Calculated properties

* HfNb2Zr3GeSi2 (Amm2): PBEsol formation energy -0.59 eV/atom
* Hf2MoO10W (Pm, #6): SCAN formation energy -2.78 eV/atom
* AsClTe (P3m1, #156): r²SCAN+D3(BJ) formation energy -0.40 eV/atom
* Ir2NbRh (P4/mmm, #123): OFR2 (remark: doubtful: it includes the strain energy of another functional's geometry) formation energy -0.62 eV/atom
* Ba3Pd4SrTe4 (C2, #5): PBEsol formation energy -1.16 eV/atom
* AgGaS3Zn (Cm, #8): r2SCAN formation energy -0.75 eV/atom
* Co2SSb2Te (P21, #4): OFR2 (remark: doubtful: it includes the strain energy of another functional's geometry) formation energy -0.31 eV/atom
* Cl4In2RbTl (P2/m, #10): r2SCAN formation energy -1.29 eV/atom
* Ag4AuIn (Cmmm, #65): r2SCAN formation energy -0.08 eV/atom
* Au4RhSc5 (P4/mmm, #123): LDA (remark: doubtful: it includes the strain energy of another functional's geometry) formation energy -0.89 eV/atom
* GeSi5W3 (Fmm2, #42): PBEsol formation energy -0.37 eV/atom
* InNZr2 (Cmcm, #63): PBEsol formation energy -1.15 eV/atom
* Pd3Zn2Al2 (R-3m): HSE06 (remark: doubtful: it includes the strain energy of another functional's geometry) formation energy -0.78 eV/atom
* CoPt3Se8 (R-3m, #166): PET-OMat-S (machine-learned potential) (remark: doubtful: it includes the strain energy of another functional's geometry) formation energy -0.34 eV/atom
* Bi2I2SSe (Pm, #6), 2D sheet, 1-layer: r²SCAN+rVV10 (remark: doubtful: it includes the strain energy of another functional's geometry) formation energy -0.56 eV/atom
* Ga2Ni5Sb (I4/mmm, #139): PBEsol formation energy -0.29 eV/atom
* Ba2CoGa4Ni (P-1, #2): PBEsol formation energy -0.39 eV/atom
* NbW4Mo5 (P4/mmm): HSE06 (remark: doubtful: it includes the strain energy of another functional's geometry) formation energy -0.05 eV/atom
* PtNiF2 (R-3m): HSE06 (remark: doubtful: it includes the strain energy of another functional's geometry) formation energy -1.35 eV/atom
* Bi3Ge2SbTe8 (Cm, #8): PET-MAD-S 1.6 (machine-learned potential) (remark: doubtful: it includes the strain energy of another functional's geometry) formation energy -0.17 eV/atom
* MgAg8Sn2 (C2/m): SevenNet-l3i5 (machine-learned potential) formation energy -0.07 eV/atom
* Sr2Au2Sb (Immm): HSE06 (remark: doubtful: it includes the strain energy of another functional's geometry) formation energy -0.79 eV/atom
* ScInAl2N4 (R-3m): WC (remark: doubtful: it includes the strain energy of another functional's geometry) formation energy -1.26 eV/atom
* rutile MoO2 (P42/mnm): r2SCAN formation energy -2.02 eV/atom [observed: formation enthalpy = -130 kcal/mol (tetragonal, TiO2 type, 298 K)]
* S7SeTa2W2 (Cm, #8): MS1 (remark: doubtful: it includes the strain energy of another functional's geometry) formation energy -0.84 eV/atom
* CaFe3O5 (Cmcm, #63): r2SCAN formation energy -1.98 eV/atom
* SrCa2Zn2 (I4/mmm): TM (remark: doubtful: it includes the strain energy of another functional's geometry) formation energy 0.00 eV/atom
* CoGe2Ti (P4/nmm, #129): HSE06 (remark: doubtful: it includes the strain energy of another functional's geometry) formation energy -0.30 eV/atom
* BaPtSrZn (R3m, #160): SevenNet-0 (machine-learned potential) formation energy -0.68 eV/atom
* MgNi2Ta (P4/mmm, #123): PBEsol formation energy -0.19 eV/atom
* CsK3Li2Sb2 (Pm, #6): PET-MAD-S 1.6 (machine-learned potential) formation energy -0.60 eV/atom
* CrHfN3Nb (C2/m, #12): MACE-MPA-0 (machine-learned potential) (remark: not the ground state) formation energy -1.06 eV/atom